Simulation summary

Q: What does SevenNet-0 (machine-learned potential) give for monoclinic Mg₂MnB₆ (C2/m)?
A: The minimum optical phonon frequency ω_min at the Γ point (imaginary modes negative) is 170.4 1/cm.

Q: What does PW91 give for the (1 1 0) tetragonal RuO₂ surface (I4₁/amd) (t_film = 4.0 Å) (remark: doubtful: it includes the strain energy of another functional's geometry)?
A: The surface energy σ is 1.60 J/m2.

Q: What does PBE+D3(BJ) give for WMoTe4 (Pm)?
A: The avg. interlayer spacing is 6.699 Å.

Task: estimate the r2SCAN result for MgAl3B8 (Pmmm).
Answer: N(E) within ~0.4 eV of EF 0.094 states/eV per atom

Task: estimate the r2SCAN result for the (0 0 1) tetragonal CaMoO₄ surface (I4₁/a) (t_film = 8.3 Å).
Answer: conduction band minimum below the vacuum level 3.97 eV

Task: estimate the LDA result for a 2D sheet of monoclinic HfZrS₂Se₂ (Cm) (number of layers: 1) (remark: doubtful: it includes the strain energy of another functional's geometry).
Answer: formation energy from the elements -1.47 eV/atom

Q: What does HSE06@PBE give for triclinic InGaAlAs₃ (P1)?
A: The theoretical width of the largest electronic gap close to EF is 1.085 eV and the theoretical occupied-unoccupied gap is 1.085 eV.

Q: What does r2SCAN+rVV10 give for Al at the Si position (Al_Si) (next to 2 Ge, 2 Ir and 4 Pt) in monoclinic IrPtGeSi (Pm) (dopant: Al, 12.5%)?
A: The N(E) within ~0.4 eV of EF is 0.189 states/eV per atom.

Task: estimate the rev-vdW-DF2 result for a neutral Te vacancy (V_Te) (site 3 of 3) in trigonal WZrSeTe₃ (P3m1) (24-atom simulation cell).
Answer: N(E) within ~0.4 eV of EF 0.512 states/eV per atom

Q: What does MACE-MPA-0 (machine-learned potential) give for cubic AlIn₃Sb₄ (P-43m)?
A: The atomic volume is 34.4 Å3/atom.

Q: What does PBE give for In at the Ge position (In_Ge) in rhombohedral perovskite CsGeBr₃ (1 out of 7) (remark: doubtful: it includes the strain energy of another functional's geometry)?
A: The substitutional energy is -0.09 eV.

Task: estimate the RPBE result for the (110) surface of HfZrO4 (I41/a) (7.1 Å film).
Answer: IP 5.56 eV